First-principles data

Within HSE, the (11-20) surface plane of ordered Ba0.5Ca0.5As [#187] (9.5 Å thick) is found to have an electron affinity of 2.53 eV.

Within WC, the (010) surface of Ag2AuGaF6 [C2/m] (4.3 Å film) is found to have an electron affinity of 4.40 eV.

The (001) surface plane of Cl4HgK2 [#12] (6.9 Å thick) was studied in GGA-PBEsol, where its electron affinity equals 2.86 eV.

Within DFT-LDA, the (100) surface plane of BaO4S [#62] (13.3 Å thick) is found to have an electron affinity of 0.91 eV.

Within rVV10, a (11-20) film of MgHgI2 (about 8 Å thick (on the ordered crystal's own axes), with Cl for the outermost I) is found to have an electron affinity of 3.28 eV.

Within mBEEF, the (110) surface plane of S3SeSnTi [#44] (15.1 Å thick) is found to have an electron affinity of 5.70 eV.

Within r²SCAN, the (11-20) surface plane of CaGeO6Se [#149] (7.3 Å thick) is found to have an electron affinity of 4.78 eV.

Within GGA-PBEsol, the (110) surface plane of As2In3Sb [#36] (4.3 Å thick) is found to have an electron affinity of 3.53 eV.

The (110) surface plane of HgK2Te2 [#12] (14.6 Å thick) was studied in PBEsol+D3, where its electron affinity equals 1.85 eV.

The (11-20) surface of CsScS2 [R3m] (9.6 Å film) was studied in r²SCAN, where its electron affinity equals 1.91 eV.

The (11-20) surface plane of ordered Cd0.5Hg0.5S0.25Se0.75 [#156] (6.4 Å thick) was studied in DFT-LDA, where its electron affinity equals 4.38 eV.

A 2D sheet of S2Se4Zr3 was studied in HSE, where its electron affinity equals 4.96 eV.